Computed values

Calculations on Pd8InGe2 [C2/m, #12] with r2SCAN meta-GGA yield an unscreened free-electron (Drude) plasma energy of 4.51 eV, a minimum unscreened plasma energy over polarizations of 4.13 eV, a plasmonic figure of merit −ε′/ε″ at 633 nm of 0.46, a solar absorptance of an opaque sample of 37 %, a visible transmittance T_vis at a film thickness of 10 nm of 32 % and a spectral width of the hyperbolic regime of 0.00 eV.